Computed values

* MgGa2Sn [P4/mmm]: DFT-r2SCAN DOS at the Fermi level 0.38 per eV per atom
* orthorhombic Y<sub>6</sub>Mn<sub>2</sub>Ga [Immm, #71]: DFT-r2SCAN DOS at the Fermi level 0.80 per eV per atom
* hollandite KIr<sub>4</sub>O<sub>8</sub> [C2/m, #12]: DFT-r2SCAN DOS at the Fermi level 0.28 per eV per atom
* monoclinic Li<sub>3</sub>V<sub>2</sub>F<sub>8</sub> [P2<sub>1</sub>/c, #14]: r2SCAN+U DOS at the Fermi level 0.32 per eV per atom
* V2Fe2Co [Cmcm]: DFT-r2SCAN DOS at the Fermi level 0.90 per eV per atom
* Zr20Si13 [P2/m]: DFT-r2SCAN DOS at the Fermi level 0.46 per eV per atom
* Hf2Ti2Nb3 [R-3m]: DFT-r2SCAN DOS at the Fermi level 1.25 per eV per atom
* orthorhombic LaNiZn<sub>2</sub>Ga [Imm2, #44]: DFT-r2SCAN DOS at the Fermi level 0.79 per eV per atom